Simulation summary

formula & space group & system & theory & result \\
\hline
cubic MoFeGe & F-43m, No. 216 & recoil-free γ-ray resonance absorption by iron-57 & r²SCAN & Fe isomer shift relative to α-Fe -0.22 mm/s; QS(Fe) 0.00 mm/s \\
full-Heusler Fe$_2$TiSi & - & recoil-free γ-ray resonance absorption by iron-57 & r²SCAN & Fe isomer shift relative to α-Fe 0.11 mm/s; QS(Fe) 0.00 mm/s \\
triclinic C$_{19}$H$_{15}$FeNO$_3$ & P-1, No. 2 & recoil-free γ-ray resonance absorption by iron-57 & r2SCAN+rVV10 & Fe isomer shift relative to α-Fe 0.40 mm/s; QS(Fe) 1.78 mm/s; electric field gradient V$_{zz}$ at Fe 10.6 ×10²¹ V/m²; η$_Q$(Fe) 0.21 \\
ZrMnFeP2 & I-4m2 & 57Fe Mössbauer spectrum & r²SCAN & Fe isomer shift relative to α-Fe 0.18 mm/s; QS(Fe) 0.17 mm/s; electric field gradient V$_{zz}$ at Fe 1.03 ×10²¹ V/m²; η$_Q$(Fe) 0.00 \\